DFT results

Crystal  Space group  Theory  Remark  Formation energy per atom [eV/atom]
ScBN₂  C2/m  MACE-MPA-0 (machine-learned potential)  doubtful: it includes the strain energy of another functional's geometry  -1.1